diamond cubic silicon (Fd-3m, #227), hydrogen interstitial defect paired with substitutional germanium (H_{i}–Ge_{Si}), charge +1, nearly C3v symmetry, local vibrational mode: the only one, an asymmetric Si-H-Ge stretch by HSE06 at r2SCAN's lattice (remark: the structure may be metastable in r2SCAN; rough, as the stretch pulls hard on its neighbours) -> harmonic wavenumber (64-site cell, one k-point) 2116 cm-1